| crystal | space group | case | theory | remark | result |
|---|---|---|---|---|---|
| substrate-free Hf₀.₅Zr₀.₅O₂ film with a thickness of 6 cation layers, cut parallel to the (100) plane of the polar Pca21 crystal | - | polar axis c, alternating Hf and Zr cation planes, 1×2 surface supercell, unpassivated, 2 Nd_Hf + 1 V_O per 51 Å² cell, dopants in the middle layers | one-shot HSE06 on r²SCAN+rVV10 orbitals and geometries | not checked against measurements; the doped film is only metastable; the k-mesh can miss a band edge; 4f levels left out | ionization energy of the face with the higher pre-doping vacuum level 8.07 eV; IE on the side of the slab with the lower vacuum level before doping 8.41 eV; χ, face with the higher vacuum level pre-doping 3.19 eV; EA, face with the lower undoped vacuum level 3.53 eV; calculated E_g (counting any surface states) 4.88 eV |
| hafnium zirconate | Pc | complex of C on the O site and C on the O site (C_O–C_O), polar orthorhombic phase, Hf and Zr in alternate (001) planes, charge -1, spin 1/2, on the O site with 2 Hf and 2 Zr at a mean 2.19 Å and the O site with 2 Hf and 2 Zr at a mean 2.19 Å, about C1 symmetry, nucleus: Zr with 6 O at 2.04 to 2.76 Å and 2 C at 2.17 to 2.21 Å, 2.21 Å from the atom with the most spin | r²SCAN on HSE06 geometries | hardly checked against measurements for such a metal; this charge is never the stable one; the isotropic part lacks core polarization; in a test radical the isotropic part was over 25% off the all-electron value | b(⁹¹Zr) (axial hf coupling, A∥ = a + 2b) 1.02 MHz |
| the reaction SiBr3N(CH3)2* → SiBr2N(CH3)2* + Br* on Sc/Si-terminated ScSi(010) (axes c < a < b) | - | - | harmonic transition-state theory on optB88-vdW//rev-vdW-DF2 | the same calculation in rev-vdW-DF2 missed its lab check on barriers; it probably has a faster way to split; no saddle, as the path falls straight to the products; a reactant or product has no intact minimum; further bonds break past the saddle | log10(k_rev/s⁻¹) at 300 °C, per site at unit coverages -9.8 |
| hexagonal zirconium | P6₃/mmc | migration of the Be interstitial | optB86b-vdW on r²SCAN geometries | not checked against measurements | highest saddle-point energy along the Be diffusion path relative to bulk Be 1.99 eV |
| a free-standing (0001) film of 7 cation layers cut from wurtzite (P63mc) ZnO | - | 2×2 cell, with 2 × (OH⁻ added on the positive face and H⁺ added on the negative face), doped with 2 N for O and 1 O vacancy per 36 Å² cell, dopants in the outermost cation layer at the polarization's positive face | r²SCAN on r²SCAN+rVV10 geometries | not checked against measurements | reaction energy for N doping by NH₃ with H₂O given off 1.163 eV per N |
| SiH₂Cl₂ adsorbed on a silicon-terminated Mo₃Si(110) slab precovered with 17.0 oxygen atoms per nm² | - | lateral cell area: 1.35 nm² | rev-vdW-DF2 | this method missed its lab check on clean surfaces; the surface itself rearranges; the layer rearranges into a lower form than its reference; it may split as it lands; the search may have missed a lower arrangement of the layer; may include a further rebuilding of the surface | adsorption energy E_ads (negative = bound) -0.42 eV |
| HfO2 | Pca21 | La on Hf's site next to Zr on Hf's site, charge 0, spin 1/2, about C1 symmetry, nucleus: Hf with 7 O at 2.01 to 2.32 Å, 2.09 Å from the atom with the most spin | DD-PBE0 on HSE06 geometries | a lower, rearranged state exists; the electron may be partly the host's own | net spin within the atom's Voronoi cell -0.011 electrons |
| vitreous MgAl₂O₄ | - | one Ar atom, static structure, most stable location in one simulation box, center-to-nearest-atom distance in undisturbed glass: 2.45 Å, shortest contact: Ar···Al 2.56 Å | r²SCAN+rVV10 | a learned potential made the glass | harmonic wavenumber ν̃ of the highest-frequency guest mode in a rigid glass matrix 270 cm^-1; guest harm. vib. freq. (2nd highest, glass fixed) 220 cm^-1; 3rd highest harmonic eigenfrequency of the guest with the glass immobilised 160 cm^-1 |